MS2 gives neutral Hf on the Ti site (Hf(Ti)) in rhombohedral TiHfCN (R3m) (relative to the pure elements, supercell of 28 atoms) (remark: doubtful: it includes the strain energy of another functional's geometry) a formation energy of -0.19 eV.